DFT-LDA run on ordered ZrSe₁.₅Te₀.₅, neutral zirconium vacancy (next to 5 Se and 1 Te) in a sheet, 24-atom cell finished: theoretical maximum bandgap in the neighbourhood of the Fermi energy = 0.955 eV, theoretical gap between the highest occupied and lowest unoccupied levels = 0.955 eV
BLYP+D3 run on chalcopyrite MgGeAs₂, substitutional gallium impurity at the magnesium site, 1 in 8 (remark: doubtful: it includes the strain energy of another functional's geometry) finished: substitutional energy = 1.2 eV